DFT (r2SCAN) gives Mn5O8 (R-3m) a magnetic moment of 0.08 μB/atom.
r2SCAN+rVV10 gives Zr2SbN2 (No. 139) a magnetic moment of 0.00 μB/atom.
DFT (r2SCAN) gives MnLa2As2Te (No. 59) a magnetic moment of 0.00 μB/atom.
DFT (r2SCAN) predicts that La6In2ON (Fm-3m) has a magnetic moment of 0.00 μB/atom.
DFT-PBE gives the lithium yttrium magnesium silicide Li4Y3Mg3Si4 (No. 71) a magnetic moment of 0.00 μB/atom.
r2SCAN+rVV10 gives CuBP2Se6 (No. 1) a magnetic moment of 0.00 μB/atom.
r2SCAN+D4 gives AuBr (Cmcm) a magnetic moment of 0.00 μB/atom.
DFT-PBE predicts that Zn2SiS4 (No. 7) has a magnetic moment of 0.00 μB/atom.
r2SCAN+U+rVV10 gives the manganese tantalum fluoride MnTaF8 (No. 65) (remark: the magnetic order is undecided) a magnetic moment of 0.00 μB/atom.
r2SCAN+rVV10 gives AgAuS (Cmcm) a magnetic moment of 0.00 μB/atom.
r2SCAN+U predicts that the manganese chromium oxide Mn3CrO6 (No. 1) (remark: the magnetic order is undecided) has a magnetic moment of 1.50 μB/atom.
r2SCAN+rVV10 predicts that K4CuO2Br2 (Ibam) has a magnetic moment of 0.00 μB/atom.
r2SCAN+rVV10 gives AsN (No. 29) a magnetic moment of 0.00 μB/atom.
r2SCAN+rVV10 predicts that P4O7 (No. 14) has a magnetic moment of 0.00 μB/atom.
PBE+D3 gives VI2 (Pnma) a magnetic moment of 0.00 μB/atom.
DFT (r2SCAN) gives ordered VSe0.25S0.75 (No. 25) a magnetic moment of 0.00 μB/atom.
DFT (r2SCAN) predicts that the cesium thallium oxide CsTlO2 (No. 61) has a magnetic moment of 0.00 μB/atom.
r2SCANh predicts that beta-tin Ge has a magnetic moment of 0.00 μB/atom.
DFT (r2SCAN) gives the titanium platinum antimonide Ti3Pt4Sb4 (No. 215) a magnetic moment of 0.00 μB/atom.
DFT (r2SCAN) gives the iron tungsten nitride FeWN2 (No. 194) a magnetic moment of 0.00 μB/atom.
hybrid DFT (HSE06) gives Lu2InF7 (Cmmm) a magnetic moment of 0.00 μB/atom.
DFT-PBE gives the barium magnesium germanide BaMg4Ge2 (No. 136) a magnetic moment of 0.00 μB/atom.
DFT-PBE gives the cesium copper vanadium telluride CsCu2VTe4 (No. 40) a magnetic moment of 0.00 μB/atom.
DFT (r2SCAN) predicts that MoLiNF5 (No. 2) has a magnetic moment of 0.00 μB/atom.
r2SCAN+rVV10 predicts that W2K4OCl10 (No. 139) has a magnetic moment of 0.00 μB/atom.
r2SCAN+rVV10 gives Th2ScH6 (P-3m1) a magnetic moment of 0.00 μB/atom.
DFT (r2SCAN) gives Y2RhIn8 (P4/mmm) a magnetic moment of 0.00 μB/atom.
DFT-PBE predicts that NaHg (Cmcm) has a magnetic moment of 0.00 μB/atom.
DFT (r2SCAN) gives Na2PdO3 (C2/m) a magnetic moment of 0.00 μB/atom.
DFT (r2SCAN) gives CaAl2S4 (I-4) a magnetic moment of 0.00 μB/atom.
r2SCAN+rVV10 gives BiBaO2I (No. 63) a magnetic moment of 0.00 μB/atom.
DFT-PBE gives CoSbAs (Fdd2) a magnetic moment of 0.00 μB/atom.